Relaxed structures from a DFT study of these cases, among others:
- the reaction 1/2 S2(g) → S(surface) on initially bare Al(110), after adsorbing 1.1 S per nm²
- the reaction S(g) → S(surface) on initially bare Al(110), after adsorbing 1.1 S per nm²
- the reaction H2S(g) → S(surface) + H2(g) on initially bare Al(110), after adsorbing 1.1 S per nm²
- the removal of one surface atom as Al(g) on initially bare Al(110), after adsorbing 1.1 S per nm²
- the removal of one surface atom as Al(g) on bare Al(110)
- the reaction 1/2 S2(g) → S(surface) on initially bare Al(110), after adsorbing 2.2 S per nm²
- the reaction S(g) → S(surface) on initially bare Al(110), after adsorbing 2.2 S per nm²
- the reaction H2S(g) → S(surface) + H2(g) on initially bare Al(110), after adsorbing 2.2 S per nm²

They can include metastable forms and reference structures, such as a clean host or a free molecule. Learned potentials proposed many of the starting structures, and made any amorphous part.

The surface at one coverage (Al64S), relaxed in r2SCAN+rVV10 with the first 24 atoms held:
65
Lattice="11.281 0 0 0 7.9769 0 0 0 29" pbc="T T F"
Al 1.41 1.994 2
Al 4.23 1.994 2
Al 7.051 1.994 2
Al 9.871 1.994 2
Al 1.41 5.983 2
Al 4.23 5.983 2
Al 7.051 5.983 2
Al 9.871 5.983 2
Al 0 0 3.41
Al 2.82 0 3.41
Al 5.641 0 3.41
Al 8.461 0 3.41
Al 0 3.988 3.41
Al 2.82 3.988 3.41
Al 5.641 3.988 3.41
Al 8.461 3.988 3.41
Al 1.41 1.994 4.82
Al 4.23 1.994 4.82
Al 7.051 1.994 4.82
Al 9.871 1.994 4.82
Al 1.41 5.983 4.82
Al 4.23 5.983 4.82
Al 7.051 5.983 4.82
Al 9.871 5.983 4.82
Al 0.005 0 6.221
Al 2.825 0 6.227
Al 5.636 0 6.227
Al 8.456 0 6.221
Al 0.006 3.989 6.234
Al 2.823 3.989 6.229
Al 5.638 3.989 6.229
Al 8.455 3.989 6.234
Al 1.411 1.99 7.641
Al 7.05 1.99 7.641
Al 9.871 1.988 7.63
Al 1.411 5.987 7.641
Al 7.05 5.987 7.641
Al 9.871 5.989 7.631
Al 4.23 1.995 7.65
Al 4.23 5.982 7.65
Al 0.006 0 9.014
Al 2.82 0 9.03
Al 5.641 0 9.03
Al 8.454 0 9.014
Al 2.812 3.989 9.043
Al 5.649 3.989 9.043
Al 8.468 3.989 9.051
Al 11.274 3.989 9.051
Al 9.871 1.973 10.429
Al 9.871 6.004 10.429
Al 1.41 1.983 10.499
Al 4.23 1.986 10.486
Al 7.051 1.983 10.499
Al 1.41 5.995 10.499
Al 4.23 5.991 10.486
Al 7.051 5.995 10.499
Al 2.82 0 11.818
Al 5.64 0 11.818
Al 8.478 0 11.794
Al 11.264 0 11.794
Al 2.845 3.989 11.806
Al 5.616 3.989 11.806
Al 0.118 3.989 11.86
Al 8.342 3.989 11.86
S 9.871 3.988 13.484

The surface at one coverage (Al64S2), relaxed in r2SCAN+rVV10 with the first 24 atoms held:
66
Lattice="11.281 0 0 0 7.9769 0 0 0 29" pbc="T T F"
Al 1.41 1.994 2
Al 4.23 1.994 2
Al 7.051 1.994 2
Al 9.871 1.994 2
Al 1.41 5.983 2
Al 4.23 5.983 2
Al 7.051 5.983 2
Al 9.871 5.983 2
Al 0 0 3.41
Al 2.82 0 3.41
Al 5.641 0 3.41
Al 8.461 0 3.41
Al 0 3.988 3.41
Al 2.82 3.988 3.41
Al 5.641 3.988 3.41
Al 8.461 3.988 3.41
Al 1.41 1.994 4.82
Al 4.23 1.994 4.82
Al 7.051 1.994 4.82
Al 9.871 1.994 4.82
Al 1.41 5.983 4.82
Al 4.23 5.983 4.82
Al 7.051 5.983 4.82
Al 9.871 5.983 4.82
Al 2.825 0.005 6.22
Al 5.641 0.01 6.22
Al 8.46 0.01 6.22
Al 11.277 0.005 6.22
Al 2.825 3.994 6.22
Al 5.641 3.999 6.218
Al 8.46 3.999 6.219
Al 11.276 3.994 6.22
Al 1.41 1.99 7.634
Al 4.243 1.997 7.634
Al 9.858 1.997 7.634
Al 1.41 5.978 7.632
Al 4.244 5.986 7.635
Al 9.858 5.987 7.636
Al 7.051 2.037 7.655
Al 7.051 6.025 7.654
Al 2.825 3.986 9.01
Al 11.275 3.986 9.011
Al 2.825 7.973 9.01
Al 11.276 7.973 9.01
Al 5.667 0.032 9.054
Al 8.434 0.032 9.054
Al 5.667 4.02 9.053
Al 8.434 4.021 9.053
Al 1.41 1.983 10.442
Al 4.181 1.971 10.431
Al 9.92 1.97 10.432
Al 1.41 5.971 10.442
Al 4.182 5.959 10.435
Al 9.919 5.959 10.435
Al 7.05 2 10.585
Al 7.05 5.99 10.589
Al 0.064 3.973 11.798
Al 2.756 3.973 11.798
Al 5.396 3.955 11.788
Al 8.706 3.955 11.788
Al 5.393 7.948 11.787
Al 8.707 7.947 11.787
Al 0.064 7.962 11.798
Al 2.755 7.962 11.798
S 7.05 1.023 12.949
S 7.051 4.999 12.958

The surface at one coverage (Al64S4), relaxed in r2SCAN+rVV10 with the first 24 atoms held:
68
Lattice="11.281 0 0 0 7.9769 0 0 0 29" pbc="T T F"
Al 1.41 1.994 2
Al 4.23 1.994 2
Al 7.051 1.994 2
Al 9.871 1.994 2
Al 1.41 5.983 2
Al 4.23 5.983 2
Al 7.051 5.983 2
Al 9.871 5.983 2
Al 0 0 3.41
Al 2.82 0 3.41
Al 5.641 0 3.41
Al 8.461 0 3.41
Al 0 3.988 3.41
Al 2.82 3.988 3.41
Al 5.641 3.988 3.41
Al 8.461 3.988 3.41
Al 1.41 1.994 4.82
Al 4.23 1.994 4.82
Al 7.051 1.994 4.82
Al 9.871 1.994 4.82
Al 1.41 5.983 4.82
Al 4.23 5.983 4.82
Al 7.051 5.983 4.82
Al 9.871 5.983 4.82
Al 0.005 3.987 6.22
Al 2.82 3.987 6.24
Al 5.633 3.987 6.217
Al 8.463 3.987 6.201
Al 0.005 7.975 6.219
Al 2.821 7.976 6.24
Al 5.633 7.975 6.217
Al 8.463 7.975 6.201
Al 1.414 1.991 7.629
Al 4.24 1.992 7.629
Al 7.044 1.991 7.604
Al 9.876 1.991 7.597
Al 1.414 5.98 7.629
Al 4.24 5.98 7.629
Al 7.044 5.98 7.604
Al 9.876 5.98 7.598
Al 2.836 3.984 9.044
Al 8.451 3.984 9.048
Al 11.276 3.985 9.049
Al 2.835 7.972 9.044
Al 8.451 7.973 9.048
Al 11.276 7.973 9.049
Al 5.701 3.984 9.098
Al 5.7 7.973 9.099
Al 4.215 1.987 10.416
Al 9.914 1.991 10.374
Al 4.215 5.975 10.415
Al 9.914 5.978 10.375
Al 1.438 1.989 10.533
Al 7.095 1.987 10.452
Al 1.438 5.978 10.533
Al 7.095 5.976 10.451
Al 0.095 3.984 11.843
Al 2.871 3.983 11.824
Al 0.096 7.973 11.844
Al 2.872 7.971 11.824
Al 5.558 3.978 11.875
Al 5.558 7.962 11.875
Al 9.142 1.989 12.817
Al 9.142 5.975 12.817
S 6.816 1.991 12.924
S 6.815 5.971 12.927
S 10.008 3.982 13.764
S 10.004 7.97 13.762

The surface at one coverage (Al64S6), relaxed in r2SCAN+rVV10 with the first 24 atoms held:
70
Lattice="11.281 0 0 0 7.9769 0 0 0 29" pbc="T T F"
Al 1.41 1.994 2
Al 4.23 1.994 2
Al 7.051 1.994 2
Al 9.871 1.994 2
Al 1.41 5.983 2
Al 4.23 5.983 2
Al 7.051 5.983 2
Al 9.871 5.983 2
Al 0 0 3.41
Al 2.82 0 3.41
Al 5.641 0 3.41
Al 8.461 0 3.41
Al 0 3.988 3.41
Al 2.82 3.988 3.41
Al 5.641 3.988 3.41
Al 8.461 3.988 3.41
Al 1.41 1.994 4.82
Al 4.23 1.994 4.82
Al 7.051 1.994 4.82
Al 9.871 1.994 4.82
Al 1.41 5.983 4.82
Al 4.23 5.983 4.82
Al 7.051 5.983 4.82
Al 9.871 5.983 4.82
Al 2.826 3.987 6.202
Al 5.637 3.987 6.218
Al 8.464 3.987 6.218
Al 11.275 3.987 6.202
Al 2.826 7.975 6.202
Al 5.637 7.975 6.218
Al 8.464 7.975 6.218
Al 11.275 7.975 6.202
Al 1.41 1.991 7.59
Al 4.223 1.992 7.597
Al 7.051 1.992 7.601
Al 9.878 1.992 7.597
Al 1.41 5.979 7.59
Al 4.223 5.98 7.597
Al 7.051 5.981 7.601
Al 9.878 5.98 7.597
Al 5.608 3.987 9.035
Al 8.493 3.987 9.036
Al 5.608 7.975 9.036
Al 8.493 7.975 9.036
Al 0.038 3.982 9.087
Al 2.782 3.982 9.088
Al 0.038 7.97 9.087
Al 2.782 7.97 9.088
Al 4.242 1.991 10.395
Al 9.859 1.992 10.395
Al 4.242 5.98 10.395
Al 9.859 5.98 10.395
Al 1.41 1.982 10.51
Al 7.05 1.991 10.517
Al 1.41 5.97 10.51
Al 7.05 5.979 10.517
Al 5.683 3.986 11.803
Al 8.416 3.986 11.803
Al 5.683 7.974 11.803
Al 8.416 7.975 11.803
S 1.409 1.87 12.848
S 1.409 5.859 12.848
Al 3.685 2.003 12.928
Al 10.415 2.005 12.928
Al 3.685 5.992 12.928
Al 10.415 5.993 12.928
S 4.559 0.001 13.866
S 9.54 0.003 13.865
S 4.559 3.99 13.866
S 9.54 3.991 13.866

The surface at one coverage (Al64S8), relaxed in r2SCAN+rVV10 with the first 24 atoms held:
72
Lattice="11.281 0 0 0 7.9769 0 0 0 29" pbc="T T F"
Al 1.41 1.994 2
Al 4.23 1.994 2
Al 7.051 1.994 2
Al 9.871 1.994 2
Al 1.41 5.983 2
Al 4.23 5.983 2
Al 7.051 5.983 2
Al 9.871 5.983 2
Al 0 0 3.41
Al 2.82 0 3.41
Al 5.641 0 3.41
Al 8.461 0 3.41
Al 0 3.988 3.41
Al 2.82 3.988 3.41
Al 5.641 3.988 3.41
Al 8.461 3.988 3.41
Al 1.41 1.994 4.82
Al 4.23 1.994 4.82
Al 7.051 1.994 4.82
Al 9.871 1.994 4.82
Al 1.41 5.983 4.82
Al 4.23 5.983 4.82
Al 7.051 5.983 4.82
Al 9.871 5.983 4.82
Al 2.803 0 6.21
Al 5.635 0 6.216
Al 8.444 0 6.211
Al 11.276 0 6.216
Al 2.803 3.988 6.21
Al 5.635 3.988 6.216
Al 8.444 3.988 6.21
Al 11.276 3.988 6.216
Al 1.409 1.994 7.581
Al 4.203 1.994 7.567
Al 7.05 1.994 7.581
Al 9.843 1.994 7.567
Al 1.409 5.983 7.581
Al 4.203 5.983 7.567
Al 7.05 5.983 7.581
Al 9.843 5.983 7.567
Al 2.822 0 9.13
Al 5.609 0 9.052
Al 8.463 0 9.13
Al 11.25 0 9.052
Al 2.822 3.988 9.13
Al 5.609 3.988 9.052
Al 8.463 3.988 9.13
Al 11.25 3.988 9.052
Al 1.377 1.994 10.346
Al 7.018 1.994 10.346
Al 1.377 5.983 10.346
Al 7.018 5.983 10.346
Al 4.263 1.994 10.371
Al 9.904 1.994 10.371
Al 4.263 5.982 10.371
Al 9.904 5.982 10.371
Al 2.666 -0.001 11.936
Al 8.307 -0.001 11.936
Al 2.666 3.988 11.936
Al 8.307 3.988 11.936
Al 0.608 1.995 12.82
S 3.972 1.995 12.791
Al 6.249 1.996 12.82
S 9.613 1.996 12.791
Al 0.608 5.984 12.82
S 3.972 5.984 12.791
Al 6.249 5.984 12.82
S 9.613 5.983 12.791
S 1.295 0.001 13.847
S 6.934 0.001 13.847
S 1.293 3.99 13.846
S 6.935 3.99 13.847

The surface at one coverage (Al64S12), relaxed in r2SCAN+rVV10 with the first 24 atoms held:
76
Lattice="11.281 0 0 0 7.9769 0 0 0 29" pbc="T T F"
Al 1.41 1.994 2
Al 4.23 1.994 2
Al 7.051 1.994 2
Al 9.871 1.994 2
Al 1.41 5.983 2
Al 4.23 5.983 2
Al 7.051 5.983 2
Al 9.871 5.983 2
Al 0 0 3.41
Al 2.82 0 3.41
Al 5.641 0 3.41
Al 8.461 0 3.41
Al 0 3.988 3.41
Al 2.82 3.988 3.41
Al 5.641 3.988 3.41
Al 8.461 3.988 3.41
Al 1.41 1.994 4.82
Al 4.23 1.994 4.82
Al 7.051 1.994 4.82
Al 9.871 1.994 4.82
Al 1.41 5.983 4.82
Al 4.23 5.983 4.82
Al 7.051 5.983 4.82
Al 9.871 5.983 4.82
Al 0.003 0.002 6.207
Al 2.819 0.002 6.22
Al 0.001 3.983 6.217
Al 2.818 3.985 6.212
Al 5.644 3.991 6.207
Al 8.46 3.99 6.22
Al 5.641 7.972 6.217
Al 8.459 7.973 6.212
Al 1.424 1.992 7.594
Al 4.23 1.996 7.56
Al 7.045 1.983 7.573
Al 9.873 1.998 7.589
Al 1.405 5.972 7.573
Al 4.232 5.986 7.589
Al 7.064 5.981 7.594
Al 9.87 5.984 7.56
Al 0.051 0.011 9.059
Al 8.421 0.031 9.082
Al 0.023 3.971 9.114
Al 2.781 4.019 9.082
Al 5.691 4 9.059
Al 8.45 3.962 9.111
Al 2.809 7.951 9.111
Al 5.663 7.96 9.114
Al 4.218 2.011 10.264
Al 9.858 5.999 10.264
Al 9.945 1.899 10.364
Al 4.304 5.887 10.364
Al 1.45 2.041 10.518
Al 7.004 2.03 10.463
Al 1.363 6.019 10.463
Al 7.09 6.03 10.518
Al 9.375 2.326 12.774
S 7.054 2.523 12.801
Al 3.734 6.314 12.774
S 1.413 6.511 12.801
S 1.601 2.67 12.962
S 7.241 6.66 12.962
S 4.083 0.621 13.103
S 9.724 4.609 13.103
Al 6.282 0.599 13.588
Al 0.642 4.586 13.588
S 9.837 1.586 14.918
S 4.196 5.575 14.918
Al 0.859 2.003 15.028
Al 6.499 5.992 15.028
Al 9.545 3.898 15.281
Al 3.904 7.887 15.28
S 6.138 0.205 15.847
S 0.499 4.193 15.847
S 2.083 0.642 16.276
S 7.724 4.631 16.275

The surface at one coverage (Al64S16), relaxed in r2SCAN+rVV10 with the first 24 atoms held:
80
Lattice="11.281 0 0 0 7.9769 0 0 0 29" pbc="T T F"
Al 1.41 1.994 2
Al 4.23 1.994 2
Al 7.051 1.994 2
Al 9.871 1.994 2
Al 1.41 5.983 2
Al 4.23 5.983 2
Al 7.051 5.983 2
Al 9.871 5.983 2
Al 0 0 3.41
Al 2.82 0 3.41
Al 5.641 0 3.41
Al 8.461 0 3.41
Al 0 3.988 3.41
Al 2.82 3.988 3.41
Al 5.641 3.988 3.41
Al 8.461 3.988 3.41
Al 1.41 1.994 4.82
Al 4.23 1.994 4.82
Al 7.051 1.994 4.82
Al 9.871 1.994 4.82
Al 1.41 5.983 4.82
Al 4.23 5.983 4.82
Al 7.051 5.983 4.82
Al 9.871 5.983 4.82
Al 2.827 0.025 6.187
Al 2.823 3.964 6.182
Al 5.638 3.985 6.189
Al 8.467 4.013 6.187
Al 11.276 3.985 6.217
Al 5.636 7.974 6.217
Al 8.463 7.953 6.183
Al 11.279 7.973 6.189
Al 7.031 1.988 7.558
Al 9.892 1.989 7.588
Al 1.39 5.976 7.558
Al 4.252 5.978 7.588
Al 1.41 2.008 7.676
Al 4.265 1.986 7.697
Al 7.051 5.996 7.676
Al 9.905 5.974 7.697
Al 2.847 0.015 8.973
Al 0.002 0.071 9.048
Al 2.833 3.965 8.969
Al 8.488 4.003 8.973
Al 5.643 4.059 9.048
Al 8.474 7.953 8.969
Al 11.272 3.924 9.158
Al 5.632 7.913 9.158
Al 7.106 1.982 10.225
Al 1.466 5.97 10.225
Al 9.793 1.927 10.438
Al 4.152 5.915 10.438
Al 5.553 3.639 11.646
Al 11.193 7.627 11.647
Al 5.363 0.476 11.833
Al 11.004 4.464 11.833
S 3.933 2.21 12.419
S 9.573 6.198 12.419
S 10.176 2.435 12.678
S 4.536 6.423 12.678
S 1.488 0.14 13.229
S 7.128 4.128 13.229
S 7.208 0.522 13.26
S 1.567 4.511 13.26
Al 8.438 2.38 14.245
Al 2.797 6.368 14.245
Al 3.252 2.348 14.653
Al 8.892 6.336 14.653
Al 0.501 0.323 15.239
Al 6.141 4.311 15.239
Al 6.173 0.373 15.256
Al 0.533 4.362 15.256
S 3.986 0.332 15.509
S 9.608 0.378 15.484
S 9.626 4.32 15.509
S 3.967 4.366 15.484
S 1.362 2.328 16.013
S 7.003 6.316 16.013
S 6.996 2.353 16.15
S 1.356 6.342 16.15
